Ge₂Zn₂SeTe₃ in P3m1, no. 156
functional: r2SCAN+rVV10
calculated VBM–CBM gap: 0.20 eV

AgLiCdSiS4 in I-4
functional: AM05
harmonic mean of the directional hole effective masses: 1.121 mₑ

M-europium orthotantalate
functional: GGA-PBEsol
average volume per atom: 12.6 Å3/atom

Ba₂SrAl₂SnSe₉ in P-3m1, no. 164
functional: rSCAN
mean density of states in a window of roughly ±0.4 eV centred on E_F: 0.544 states/eV per atom

C2H8CoN2O4Te2 in P21/c, at 8 GPa
functional: B3PW91
net magnetization: 0.16 μB/atom

GeCl₃F₃Si in C2/m, no. 12
functional: HSE06+D3
average volume per atom: 25.1 Å3/atom

Hf₄NiAs in P4/mcc, no. 124
functional: SevenNet-0 (machine-learned potential)
ΔH_f: -0.62 eV/atom

SrPdSb in P6₃/mmc, no. 194
functional: HSE
average volume per atom: 27.5 Å3/atom